Calculated properties

CoW2 in I4/mcm was studied in AM05, where its ΔHf equals 0.0 eV/atom.

CdSe4TeZn4 in Imm2 (under 0.5 GPa) was studied in DFT (r2SCAN), where its theoretical Eg equals 1.2 eV.

Within DFT-PBEsol, ordered In0.8Al0.2P in Imm2 is found to have a volume of 24 A^3/atom.

Within optB88-vdW, Bi2La3PSbY in Pm is found to have an electronic density of states near the Fermi level (within about 0.4 eV) of 0.216 states/eV per atom.

Within hybrid DFT (HSE06), GeN4SiZn2 in I-42m is found to have a theoretical lowest direct band-gap energy E_dir of 3.301 eV.

La2Cu2GeSn in P-6m2 was studied in DFT (r2SCAN), where its volume equals 24 A^3/atom.

Within DFT-PBEsol, As3Hf3N2PZr3 in Cm is found to have an incompressibility of 166 GPa.

GaO2Pd in P63/mmc was studied in DFT (r2SCAN), where its volume equals 11 A^3/atom.

Within DFT (r2SCAN), Ba2HfO6Ta in Fm-3m is found to have a ΔHf of -3.4 eV/atom.

Within hybrid DFT (HSE06), Cs2O6OsSr in Fm-3m (lattice parameters set to Rb2SrOsO6 values) is found to have a theoretical lowest direct band-gap energy E_dir of 2.338 eV.

CuGa2LiO4 in P-6m2 was studied in hybrid DFT (HSE06), where its theoretical Eg equals 2.2 eV.

As measured, Se2Si (phase not stated) has a band gap of 2.4 eV. Within RS-DDH, Se2Si in I-42d is found to have a theoretical Eg of 3.5 eV.

CHfN3Nb3 in P3m1 was studied in SevenNet-l3i5 (machine-learned potential) (remark: without LO-TO splitting), where its highest-frequency Γ mode without LO–TO splitting equals 758 1/cm.

Within DFT-PBEsol, O6Pd2RaSr in P3m1 is found to have a static εr of 16.

Within hybrid DFT (HSE06), Au2InPd2Sb in P-4m2 is found to have a volume of 21 A^3/atom.

Ge2HfN4 in R3m was studied in GLLB-SC, where its theoretical Eg equals 2.1 eV.

Cu2GaTi in P4/mmm was studied in DFT-PBEsol, where its ρ(300 K) equals 25 μΩ cm.

Within SevenNet-0 (machine-learned potential), Cu2Sb-type AlGeMn (uniaxially strained by -2% along [001]) (remark: without LO-TO splitting) is found to have a highest-frequency Γ mode without LO–TO splitting of 298 1/cm.

Within HSE03, Rh2AgIn in P4/mmm is found to have an electronic density of states near the Fermi level (within about 0.2 eV) of 0.581 states/eV per atom and a mean magnitude of the group velocity on the Fermi surface of 5.611 10⁵ m/s.

Within vdW-DF-cx, BaGePdZn2 in Imm2 (under 2 GPa) is found to have an electronic density of states near the Fermi level (within about 0.2 eV) of 0.389 states/eV per atom.

CdCs2SSe in Ima2 was studied in DFT-PBEsol, where its volume equals 36 A^3/atom.

Al2NP in P-4m2 was studied in DFT (r2SCAN), where its ΔHf equals -0.9 eV/atom.

MgSSe7Zn7 in P3m1 was studied in DFT-PBEsol, where its lowest optical phonon frequency at Γ (imaginary shown as negative) equals 22.77 1/cm, its average electronic part of the relative permittivity equals 6.775, its isotropic average of the lattice thermal conductivity tensor at 300 K equals 10.78 W/mK, its lattice thermal conductivity κ⊥ (normal to c) at 300 K equals 11.96 W/mK, its lattice thermal conductivity in the c direction at 300 K equals 8.422 W/mK and its orientation-averaged phonon thermal conductivity at 300 K for isotopically pure material equals 11.22 W/mK.

Within PET-OMAD-S (machine-learned potential), Al3CuY3Zn2 in P-62m is found to have a lowest optical phonon frequency at Γ (imaginary shown as negative) of 101.3 1/cm.

Within DD-RSH-CAM, AgI6LaNa2 in R3 is found to have a theoretical Eg of 4.7 eV.

ordered Ge0.3Si0.7 in Imm2 (under uniaxial strain of +1% in the [010] direction, other dimensions fixed) was studied in DFT-PBEsol, where its E_strained − E_unstrained equals 1.102 meV per atom and its tension-positive uniaxial stress equals 1.685 GPa.

ordered In0.4Al0.6N in R3m (under 20 GPa) was studied in hybrid DFT (HSE06), where its theoretical lowest direct band-gap energy E_dir equals 2.330 eV.

Pb3S4SeSn2 in R3m was studied in HLE17 (remark: doubtful), where its effective mass of electrons equals 0.21 mₑ.

Within DFT (r2SCAN), Al5PtZn in P4/mmm is found to have a theoretical Eg of 0.0 eV.

Within r2SCAN+SOC, MoN4Zn3 in Pmn21 (-1% isotropic strain within the (001) plane) is found to have an E_strained − E_unstrained of 2.234 meV per atom and a mean biaxial stress (tension positive) of -2.987 GPa.

Within AM05, Pt4ScSr2YZn2 in C222 is found to have a volume of 22 A^3/atom.

Within DFT-PBEsol, Sc4InAlN6 in C2/m is found to have a volume of 11 A^3/atom.